Computed values

According to r²SCAN, Mg2NF (I4_1/amd, No. 141) has a root-mean-square displacement of magnesium along the c axis at 298 K of 0.078 Å, a √⟨u_⊥c²⟩ of Mg at 298 K of 0.071 Å, a root-mean-square displacement of nitrogen along the c axis at 298 K of 0.068 Å, a √⟨u_⊥c²⟩ of N at 298 K of 0.066 Å, a root-mean-square displacement of fluorine along the c axis at 298 K of 0.157 Å and a √⟨u_⊥c²⟩ of F at 298 K of 0.078 Å.
At the r²SCAN level, TlAgZnF6 (P-31c, No. 163) shows a root-mean-square displacement of fluorine along the c axis at 298 K of 0.179 Å and a √⟨u_⊥c²⟩ of F at 298 K of 0.156 Å.